DFT results

Compound, System, Theory, Remark, Initial-state contribution to the mean oxygen 1s binding-energy shift from the same atoms in the absence of the defect [eV]
low-density a-InGaZnO₄ (ρ = 4.75 g/cm³), "9 non-hydroxyl O atoms (those within 4 Å of the defect) at two interstitial H from a split H2 (charge 0; as one H on metal and a hydroxyl; the metals nearest to either H are In at 1.7 Å, Zn at 2.4 Å, Zn at 2.4 Å, In at 2.8 Å and Zn at 3.4 Å)", r2SCAN, not checked against measurements; a learned potential made the glass; the structure isn't a minimum in HSE06, 0.12
amorphous GaZnO_x (Ga/Zn = 2/1), "13 non-hydroxyl O atoms (those within 4 Å of the defect) at interstitial H (charge -1; as a hydroxyl; nearest metals Zn at 2.4 Å, Ga at 2.4 Å, Ga at 2.4 Å, Zn at 2.5 Å and Ga at 2.6 Å)", r2SCAN, "not checked against measurements; a learned potential made the glass; metals trap two of the electrons; includes a lasting rearrangement of the glass; without the cell's charged background, about 0.2 eV higher per unit of positive charge", 0.05
amorphous In-Ga-Zn oxide (In:Ga:Zn = 2:3:1), "18 O atoms (those within 4 Å of the defect) at an O vacancy with one H 2.9 Å away (charge -1; as H on metal; the missing O was bonded to 2 In and 2 Ga; the metals nearest to the vacant site are Zn at 0.9 Å, In at 2.2 Å, In at 2.4 Å, Ga at 2.6 Å and Zn at 3.4 Å)", r2SCAN, "not checked against measurements; a learned potential made the glass; metals trap two of the electrons, and in HSE06 such forms are almost never as stable as charge +1; without the cell's charged background, about 0.2 eV higher per unit of positive charge", 0.00
"In-Ga-Zn oxide (amorphous, 3:1:1 metal atomic ratio)", "12 O atoms (those within 4 Å of the defect) at an O vacancy (charge +2; the missing O was bonded to 1 In, 1 Ga and 1 Zn; nearest metals In at 2.1 Å, Ga at 2.1 Å, Zn at 2.4 Å, In at 3.2 Å and Ga at 3.3 Å)", r2SCAN, "not checked against measurements; a learned potential made the glass; without the cell's charged background, about 0.2 eV higher per unit of positive charge", 0.15
amorphous In₂O₃, "12 non-hydroxyl O atoms (those within 4 Å of the defect) at interstitial H (charge +1; as a hydroxyl; nearest metals In at 2.6 Å, In at 2.6 Å, In at 2.6 Å, In at 2.7 Å and In at 2.8 Å)", r2SCAN, "not checked against measurements; a learned potential made the glass; without the cell's charged background, about 0.2 eV higher per unit of positive charge", 0.13
"In-Ga-Zn oxide (amorphous, 3:2:1 metal atomic ratio)", "16 O atoms (those within 4 Å of the defect) at an O vacancy holding one H (charge -1; as H on metal; the missing O was bonded to 1 In, 1 Ga and 1 Zn; nearest metals In at 1.7 Å, Ga at 1.8 Å, Ga at 2.7 Å, Ga at 3.1 Å and In at 3.7 Å)", r2SCAN, "not checked against measurements; a learned potential made the glass; metals trap two of the electrons, and in HSE06 such forms are almost never as stable as charge +1; includes a lasting rearrangement of the glass; without the cell's charged background, about 0.2 eV higher per unit of positive charge", -0.05
amorphous GaZnO_x (Ga/Zn = 1/1), "12 O atoms (those within 4 Å of the defect) at an O vacancy holding one H (charge +1; as H on metal; the missing O was bonded to 2 Ga and 1 Zn; nearest metals Ga at 1.8 Å, Zn at 2.0 Å, Ga at 2.8 Å, Ga at 3.5 Å and Ga at 3.6 Å)", r2SCAN, "not checked against measurements; a learned potential made the glass; without the cell's charged background, about 0.2 eV higher per unit of positive charge", 0.13
amorphous InGaO_x (In/Ga = 2/1), "12 O atoms (those within 4 Å of the defect) at an O vacancy (charge +2; the missing O was bonded to 1 In and 2 Ga; nearest metals Ga at 2.6 Å, In at 2.7 Å, In at 2.9 Å, Ga at 2.9 Å and Ga at 3.5 Å)", r2SCAN, "not checked against measurements; a learned potential made the glass; includes a lasting rearrangement of the glass; without the cell's charged background, about 0.2 eV higher per unit of positive charge", -0.15
amorphous In-Zn oxide (In:Zn = 2:1), "13 O atoms (those within 4 Å of the defect) at an O vacancy holding one H (charge +1; as H on metal; the missing O was bonded to 3 In and 1 Zn; nearest metals In at 2.1 Å, Zn at 2.4 Å, In at 2.6 Å, In at 2.7 Å and In at 3.0 Å)", r2SCAN, "not checked against measurements; a learned potential made the glass; includes a lasting rearrangement of the glass; without the cell's charged background, about 0.2 eV higher per unit of positive charge", 0.26
"In-Ga-Zn oxide (amorphous, 2:1:3 metal atomic ratio)", "14 non-hydroxyl O atoms (those within 4 Å of the defect) at two interstitial H from a split H2 (charge 0; as one H on metal and a hydroxyl; the metals nearest to either H are Zn at 1.7 Å, Zn at 1.8 Å, Zn at 2.2 Å, In at 2.6 Å and In at 2.8 Å)", r2SCAN, not checked against measurements; a learned potential made the glass, -0.02
amorphous In-Ga-Zn oxide (In:Ga:Zn = 5:1:6), "11 O atoms (those within 4 Å of the defect) at interstitial H (charge -1; as H on metal; nearest metals Zn at 1.6 Å, Zn at 1.9 Å, In at 2.0 Å, Zn at 2.2 Å and In at 3.4 Å)", r2SCAN, "not checked against measurements; a learned potential made the glass; usually not the lowest form at this charge; without the cell's charged background, about 0.2 eV higher per unit of positive charge", -0.03
"In-Ga-Zn oxide (amorphous, 1:3:2 metal atomic ratio)", "11 non-hydroxyl O atoms (those within 4 Å of the defect) at interstitial H (charge -1; as a hydroxyl; nearest metals Ga at 2.3 Å, Zn at 2.4 Å, Zn at 2.7 Å, In at 2.8 Å and Ga at 2.8 Å)", r2SCAN, "not checked against measurements; a learned potential made the glass; metals trap two of the electrons, and in HSE06 such forms are almost never as stable as charge +1; includes a lasting rearrangement of the glass; without the cell's charged background, about 0.2 eV higher per unit of positive charge", 0.14
amorphous Ga-Zn oxide (Ga:Zn = 1:5), "11 O atoms (those within 4 Å of the defect) at an O vacancy (charge +2; the missing O was bonded to 1 Ga and 3 Zn; nearest metals Zn at 2.2 Å, Zn at 2.4 Å, Zn at 2.8 Å, Ga at 2.9 Å and Ga at 3.1 Å)", r2SCAN, "not checked against measurements; a learned potential made the glass; includes a lasting rearrangement of the glass; without the cell's charged background, about 0.2 eV higher per unit of positive charge", 0.16
"In-Ga-Zn oxide (amorphous, 4:1:1 metal atomic ratio)", "13 O atoms (those within 4 Å of the defect) at an O vacancy holding one H (charge -1; as H on metal; the missing O was bonded to 3 In and 1 Zn; nearest metals In at 1.9 Å, Zn at 2.2 Å, In at 2.3 Å, In at 2.5 Å and Ga at 3.2 Å)", r2SCAN, "not checked against measurements; a learned potential made the glass; it may ionize in a larger cell; metals trap two of the electrons, and in HSE06 such forms are almost never as stable as charge +1; without the cell's charged background, about 0.2 eV higher per unit of positive charge", -0.13
amorphous InZnO_x (In/Zn = 1/5), "17 O atoms (those within 4 Å of the defect) at an O vacancy with one H 2.7 Å away (charge -1; as H on metal; the missing O was bonded to 4 Zn; the metals nearest to the vacant site are Zn at 1.6 Å, Zn at 1.7 Å, Zn at 1.7 Å, Zn at 2.8 Å and Zn at 3.1 Å)", r2SCAN, "not checked against measurements; a learned potential made the glass; metals trap two of the electrons, and in HSE06 such forms are almost never as stable as charge +1; without the cell's charged background, about 0.2 eV higher per unit of positive charge", -0.12
"In-Ga-Zn oxide (amorphous, 1:1:2 metal atomic ratio)", "12 O atoms (those within 4 Å of the defect) at interstitial H (charge -1; as H on metal; nearest metals Zn at 1.6 Å, Zn at 1.9 Å, Ga at 2.5 Å, Zn at 2.6 Å and Ga at 3.0 Å)", r2SCAN, "not checked against measurements; a learned potential made the glass; usually not the lowest form at this charge; without the cell's charged background, about 0.2 eV higher per unit of positive charge", -0.09
amorphous Ga₂O₃, "11 O atoms (those within 4 Å of the defect) at an O vacancy (charge 0; the missing O was bonded to 3 Ga; nearest metals Ga at 1.4 Å, Ga at 1.6 Å, Ga at 2.3 Å, Ga at 3.1 Å and Ga at 3.6 Å)", r2SCAN, not checked against measurements; a learned potential made the glass, 0.14
amorphous GaZnO_x (Ga/Zn = 5/1), "19 non-hydroxyl O atoms (those within 4 Å of the defect) at an O vacancy holding two H (charge +2; as one H on metal and a hydroxyl; the missing O was bonded to 3 Ga; nearest metals Ga at 1.8 Å, Ga at 2.0 Å, Ga at 2.2 Å, Ga at 3.1 Å and Zn at 3.6 Å)", r2SCAN, "not checked against measurements; a learned potential made the glass; without the cell's charged background, about 0.2 eV higher per unit of positive charge", 0.21
"In-Ga-Zn oxide (amorphous, 3:1:2 metal atomic ratio)", "15 O atoms (those within 4 Å of the defect) at an O vacancy holding one H (charge -1; as H on metal; the missing O was bonded to 1 In and 2 Zn; nearest metals Zn at 1.8 Å, Zn at 2.0 Å, In at 2.1 Å, In at 3.3 Å and Ga at 3.4 Å)", r2SCAN, "not checked against measurements; a learned potential made the glass; it may ionize in a larger cell; metals trap two of the electrons, and in HSE06 such forms are almost never as stable as charge +1; without the cell's charged background, about 0.2 eV higher per unit of positive charge", -0.10
amorphous In-Ga oxide (In:Ga = 1:2), "14 O atoms (those within 4 Å of the defect) at an O vacancy holding one H (charge -1; as H on metal; the missing O was bonded to 1 In and 2 Ga; nearest metals Ga at 1.7 Å, Ga at 1.9 Å, In at 2.2 Å, In at 3.2 Å and Ga at 3.5 Å)", r2SCAN, "not checked against measurements; a learned potential made the glass; the structure isn't a minimum in HSE06; metals trap two of the electrons, and in HSE06 such forms are almost never as stable as charge +1; without the cell's charged background, about 0.2 eV higher per unit of positive charge", -0.03
amorphous In-Ga-Zn oxide (In:Ga:Zn = 1:4:1), "13 O atoms (those within 4 Å of the defect) at an O vacancy holding one H (charge -1; as H on metal; the missing O was bonded to 3 Ga; nearest metals Ga at 1.6 Å, Ga at 1.7 Å, Ga at 2.1 Å, Ga at 3.4 Å and Ga at 3.5 Å)", r2SCAN, "not checked against measurements; a learned potential made the glass; metals trap two of the electrons, and in HSE06 such forms are almost never as stable as charge +1; without the cell's charged background, about 0.2 eV higher per unit of positive charge", -0.11